Calculated properties

Within DFT-LDA, a (112̄0)-oriented film of TaN (approx. thickness 10 Å, W instead of the outermost Ta) is found to have a density of electronic states g(E) within roughly 0.2 eV on either side of the Fermi level of 0.407 states/eV per atom.
Within WC, the As_S defect in a sheet of WS₂ (12.5% As doping) (remark: doubtful) is found to have a total spin moment per cell of 0.413 Bohr magnetons and a highest spin moment of any atom of 0.070 Bohr magnetons.
Within HSE06@PBE, a sheet of MoSeTe [P63mc] (2 layers) (remark: doubtful) is found to have an IP of 4.35 eV.
The Cl_O defect (site 3 of 10) in monoclinic YScSiO₅ [C2, monoclinic] (1/20 substitution) was studied in DFT-LDA, where its total spin moment per cell equals 1 Bohr magnetons and its highest spin moment of any atom equals 0.347 Bohr magnetons.
A 2D form of monoclinic W₃S₄Se₂ [Cm, monoclinic] (2L) was studied in PBE+D3(BJ), where its ⟨dNN⟩ equals 2.435 Å, its height difference Δz between the highest and lowest atoms equals 9.493 Å and its average layer-to-layer distance equals 6.179 Å.
Within DFT (PBE), a (110)-oriented surface of cubic TaWMo₂ [Fm3̄m, cubic] (d_slab = 9.0 Å) (remark: doubtful) is found to have a density of electronic states g(E) within roughly 0.2 eV on either side of the Fermi level of 0.693 states/eV per atom.
cubic MgZnSc₄S₈ [F4̄3m, cubic] was studied in PBE0, where its calculated band-gap energy equals 2.73 eV.
orthorhombic CoPt₂Ni [Pmmm, orthorhombic] was studied in DFT (PBE) (remark: without LO-TO splitting), where its top zone-centre optical mode equals 224 cm^-1.